Calculated properties

compound, space group, system, theory, remark, result
CdSnSSe, P63mc, -, HSE06, -, theoretical band gap Eg 0.92 eV
AlGaTa₆, P6̄m2, -, LAK, -, theoretical band gap Eg 0.00 eV
C₂Br₆Se, P2₁/m, under an applied pressure of 3 GPa, r²SCAN+D3(BJ), -, cell volume per atom 25.0 Å^3/atom
hafnium lead carbide MAX phase, -, -, HSE06, doubtful: it includes the strain energy of another functional's geometry, formation enthalpy -0.77 eV/atom
Mn2GeAl, P4/mmm, -, optB86b-vdW, -, formation enthalpy -0.10 eV/atom
BaScSnF, P4/nmm, -, vdW-DF3-opt2, -, formation enthalpy -1.86 eV/atom
Al7N3P3As, Imm2, -, PET-OMAD-S (machine-learned potential), without LO-TO splitting, maximum zone-center phonon frequency (no LO-TO splitting) 612 cm-1
Au₂Mg₂Ca₃P₄, P3̄m1, "+1.2% shear, axes [0001] and [11̄00]", r2SCAN, -, strain energy per atom 0.353 meV atom⁻¹; shear component of the stress tensor 0.443 GPa